When a Zr atom (in C6H18N3Zr; bonded to 3 N, and to 3 O of the surface) of the adsorbed product of the step O-H* + Zr(NMe2)4 → O-Zr(NMe2)3* + HNMe2 on hydroxylated monoclinic ZrO2(001), with 7.5 bridging OH per nm² (coverage 0.93 per nm²) is calculated with r²SCAN+rVV10 (remark: the product may have lower forms), the distance from Zr to its nearest bonded N neighbour is 2.08 Å, the distance from Zr to its farthest bonded N neighbor is 2.20 Å, the shortest Zr(adsorbate)–O(surface) bond length is 2.16 Å, the maximum bond length r$_{max}$(Zr–O_surf) is 2.28 Å and the height z (z = 0 at the top heavy atom of the adsorbate-free surface) is 1.2 Å.
When a Zr atom (in a molecule with no bond to the surface; bonded to 4 N) of intact adsorbed Zr(NEtMe)4 on α-cristobalite SiO2(101) with 4.9 single silanols per nm² (coverage 0.61 per nm²) is calculated with r²SCAN+rVV10 (remark: at best metastable, as a reacted form is lower), the distance from Zr to its nearest bonded N neighbour is 2.03 Å, the distance from Zr to its farthest bonded N neighbor is 2.19 Å and the height z (z = 0 at the top heavy atom of the adsorbate-free surface) is 3.2 Å.
We ran r²SCAN+rVV10 on a Zr atom (bonded to 4 N, and to 2 O of the surface) of intact adsorbed Zr(NMe2)4 on bare monoclinic HfO2(-111) (coverage 0.76 per nm²) and found that its distance from Zr to its nearest bonded N neighbour is 2.06 Å, its distance from Zr to its farthest bonded N neighbor is 2.31 Å, its shortest Zr(adsorbate)–O(surface) bond length is 2.18 Å, its maximum bond length r$_{max}$(Zr–O_surf) is 2.42 Å and its height z (z = 0 at the top heavy atom of the adsorbate-free surface) is 1.7 Å.